formula & space group & functional & volume [Å³ per atom] \\
\hline
CHg$_{2}$Mn$_{6}$N & No. 123 & GGA-PBE & 13.1 \\